Calculated properties

oxygen vacancy (V_O) close to the interface between amorphous HfO2 and amorphous Al2O3, 0.1 Å into the amorphous Al2O3 from interface 1, at a site bonded to 1 Al + 2 Hf by DFT-HSE06 (remark: one site in one model; this method missed its lab check) → Fermi contact coupling of 177Hf at the atom carrying the most spin, charge state -1 29.7 MHz